Simulation summary

Task: estimate the B3LYP-D4/C-PCM with no outer waters result for the aqueous species Ti(C5H7O2)2(H2O)2²⁺ (octahedral, singlet, ligand bound by 4 carbonyl O; ligand, in any protonation state: acetylacetonate).
Answer: distance from the most positive H to its bonded O atom 0.973 Å, ZPE 718.1 kJ/mol and coordination number of the Ti center 6

Q: What does B3LYP-D4/C-PCM with no outer waters give for the [CuF4(H2O)2]⁻ anion in water (octahedral, S = 1)?
A: The distance from the most positive H to its bonded O atom is 0.973 Å, the ZPE is 148.9 kJ/mol and the coordination number of the Cu center is 6.

Q: What does B3LYP-D4/C-PCM with no outer waters give for the aqueous species Ga(C9H6NO)(H2O)4²⁺ (octahedral, singlet, ligand bound by 1 phenolic O and 1 ring N; ligand, in any protonation state: 8-hydroxyquinolinate)?
A: The distance from the most positive H to its bonded O atom is 0.974 Å, the ZPE is 608.6 kJ/mol and the coordination number of the Ga center is 6.

Task: estimate the B3LYP-D4/C-PCM with no outer waters result for the aqueous species Hf(H2PO4)2(H2O)6²⁺ (dodecahedral, singlet, ligand bound by 2 phosphoryl O, protonated at phosphoryl O ×4; ligand, in any protonation state: phosphate).
Answer: distance from the most positive H to its bonded O atom 0.972 Å, ZPE 600.9 kJ/mol and coordination number of the Hf center 8

Q: What does B3LYP-D4/C-PCM with no outer waters give for [Sn(C2O4)2(H2O)2]⁰(aq) (octahedral, singlet, ligand bound by 4 carboxyl O; ligand, in any protonation state: oxalate)?
A: The distance from the most positive H to its bonded O atom is 0.977 Å, the ZPE is 272.8 kJ/mol and the coordination number of the Sn center is 6.

Task: estimate the B3LYP-D4/C-PCM with no outer waters result for the [Ag(CH2N5)(OH)]⁻ anion in water (linear, singlet, ligand bound by 1 ring N; ligand, in any protonation state: 5-aminotetrazolate).
Answer: distance from the most positive H to its bonded O atom 0.969 Å, ZPE 168.3 kJ/mol and coordination number of the Ag center 2

Task: estimate the B3LYP-D4/C-PCM with no outer waters result for the aqueous [Ba(C3H3O4)(H2O)8]⁺ ion (capped square antiprismatic, singlet, ligand bound by 1 carboxyl O, protonated at carboxyl O; ligand, in any protonation state: malonate).
Answer: distance from the most positive H to its bonded O atom 0.970 Å, ZPE 660.6 kJ/mol and coordination number of the Ba center 9

Q: What does B3LYP-D4/C-PCM with no outer waters give for aqueous [Zn(CH2N5)2(OH)(H2O)]⁻ (distorted tetrahedral, singlet, ligand bound by 2 ring N; ligand, in any protonation state: 5-aminotetrazolate)?
A: The distance from the most positive H to its bonded O atom is 0.971 Å, the ZPE is 376.3 kJ/mol and the coordination number of the Zn center is 4.